Crystal & Symmetry & Case & Theory & Result \\
\hline
In$_2$Ag$_2$SiSe$_6$ & No. 9 & - & r²SCAN+rVV10 & ΔE$_f$ -0.52 eV atom⁻¹ \\
Os5ZnSi4 & P4/mmm & (001) surface & RPBE & N adsorption energy (RPBE) -0.24 eV \\
LiYCu$_2$Sb$_2$ (lithium yttrium copper antimonide) & No. 164 & - & r²SCAN+rVV10 & ΔE$_f$ -0.62 eV atom⁻¹ \\
Pr2NiGa12 & P4/nbm & - & r2SCAN meta-GGA & B$_0$ 79 GPa \\
Mg$_{16}$B$_{144}$AsN$_{15}$ & No. 160 & nonmagnetic calculation & r2SCAN meta-GGA & mean atomic volume 8.0 Å³ per atom \\
Heusler Au2ZrIn & Fm-3m & (211) surface & GGA-PBEsol & work function Φ 4.18 eV \\
monoclinic Cu$_2$SiS$_3$ & No. 9 & (010) surface & r²SCAN+rVV10 & surface energy σ 0.67 J/m² \\
LaAgC$_2$O$_6$ & No. 26 & - & HSE06 hybrid DFT & calculated bandgap 4.26 eV \\
alpha-quartz SiO$_2$ & - & silver interstitial & r²SCAN, against HSE06's band edges & donor ionization energy 1.79 eV; deepest defect level measured from the nearest band edge 1.79 eV; acceptor ionization energy 5.99 eV \\
HfBr$_2$F$_2$ & No. 123 & - & r²SCAN+D3 & energy cost of exfoliation per unit area (ΔE$_{exf}$) 9.2 meV Å⁻² \\
InBa$_3$Se$_4$Cl & No. 140 & - & HSE06 hybrid DFT & calculated bandgap 3.30 eV \\
AgSbS & Pnma & - & HSE06 hybrid DFT & calculated smallest direct gap 0.91 eV; density ρ 5.28 g/cm^3; energy relative to competing phases 15 meV per atom \\
HfVGa intermetallic & No. 139 & - & r²SCAN+rVV10 & mean atomic volume 16.7 Å³ per atom \\
Pd$_8$SbAs$_2$ & No. 12 & - & r2SCAN meta-GGA & density ρ 10.68 g/cm^3; energy relative to competing phases 11 meV per atom; E$_{coh}$ 4.13 eV atom⁻¹; Fermi-level density of states 0.33 per eV per atom \\
MoRu$_3$ intermetallic & No. 194 & - & r2SCAN meta-GGA & mean formation energy of a set of vacancies 2.84 eV \\
YBiSe$_3$ (yttrium bismuth selenide) & No. 160 & - & HSE06+D3 & mean atomic volume 26.9 Å³ per atom \\